Simulation summary

r2SCAN+rVV10 predicts that LiTlInI3 (P21/m) has a ΔE_hull of 49 meV atom⁻¹, a cohesive energy per atom of 2.65 eV per atom, a mass density of 4.88 g/cm3 and a ΔHf (incl. SOC) of -0.782 eV per atom.
r2SCAN+U gives monoclinic potassium cerium manganese oxide (K₂CeMnO₄) (No. 10) a mean atomic spin moment of manganese including its induced spin density of 5 Bohr magnetons.
r2SCAN gives trigonal MgPd₂Al₂ intermetallic (No. 164) a ρλ along the worst axis of 10.5 ×10⁻¹⁶ Ω m².
r2SCAN+U predicts that A-site-ordered perovskite Co₂LaBaO₆ (No. 123) has a largest local spin moment inside an integration sphere of 2.70 Bohr magnetons.
r2SCAN predicts that monoclinic thallium iron vanadium sulfide (TlFeVS₃) (No. 11) has a Fe-projected spin moment magnitude from a calculation with spin-orbit coupling of 3.05 Bohr magnetons and a V-projected spin moment magnitude from a calculation with spin-orbit coupling of 1.76 Bohr magnetons.
r2SCAN gives PrRu2Al10 (Cmcm) an elastic modulus c11 of 236 GPa, an elastic modulus c12 of 58.1 GPa, an elastic modulus c13 of 65.6 GPa, an elastic modulus c22 of 263 GPa, an elastic modulus c23 of 57.2 GPa and an elastic modulus c33 of 229 GPa.
r2SCAN predicts that the 193Ir Mössbauer spectrum of ZrIrIn (Pnma) has an Ir IS vs. Ir metal of 1.38 mm/s.
r2SCAN predicts that tetragonal Sr₂Au₄In₃Sn intermetallic (No. 115) has a strontium electric field gradient (Vzz) of 1.14 ×10²¹ V/m², an asymmetry parameter of the electric field gradient at Sr of 0.52, a magnitude of CQ(Sr) of 8.44 MHz, a highest Sr NQR frequency of 1.38 MHz, a tin electric field gradient (Vzz) of -8.95 ×10²¹ V/m² and an asymmetry parameter of the electric field gradient at Sn of 0.00.